Calculated properties

## Cl3CsV (P63/mmc, no. 194)
r2SCAN+U+rVV10 results
distance between the nearest vanadium and chlorine atoms: 2.49 Å
distance between the nearest cesium and chlorine atoms: 3.59 Å